Calculated properties

When a free-standing α-Al$_2$O$_3$(10$\bar{1}$0) thin film (corundum, R$\bar{3}$c, 8 cation layers) (indexed on a 4.8 × 4.8 × 13.0 Å cell, 2×1 cell, bare, doped with 2 Mg for Al and 1 O vacancy per 123 Å² cell, dopants in the second cation layer) is calculated with PBEsol on r2SCAN+rVV10 geometries (remark: not checked against measurements; includes a move of the O vacancy to the surface), the solution energy (taking up rock-salt MgO and giving off corundum) is 0.281 eV per Mg and the doping-induced shift of the dopant-side vacuum level relative to the far-side vacuum level is 0.10 eV.
When a free-standing (001) film of 6 cation layers cut from polar orthorhombic (Pca21) HfO2 (polar axis c, 1×2 cell, with 2 × (OH⁻ added on the positive face and H⁺ added on the negative face), doped with 1 Mg for Hf and 1 O vacancy per 52 Å² cell, dopants in the outermost cation layer at the polarization's positive face) is calculated with r2SCAN on r2SCAN+rVV10 geometries (remark: not checked against measurements), the solution energy (taking up rock-salt MgO and giving off monoclinic HfO2) is 0.264 eV per Mg.